formula & space group & functional & volume [Å³ per atom] \\
\hline
LiNi2Al4 & R-3m & r2SCAN & 13.5 \\